IrPdSi2 in P21/m by DFT-PBE -> density of states within about 0.2 eV of the Fermi energy 0.236 states/eV per atom
rhombohedral Cd3Mn2Te5 in R-3m, no. 166, uniaxial strain ∥ [11-20]: +1.5% by DFT-PBEsol (remark: not the ground state) -> density of states within about 0.2 eV of the Fermi energy 0.409 states/eV per atom, spin polarization P close to the Fermi level 11.08 %, maximum site-projected spin moment 4.092 μB, E(ε) − E(0) 1.114 meV atom⁻¹, stress along the uniaxial loading direction (positive for tension) 0.956 GPa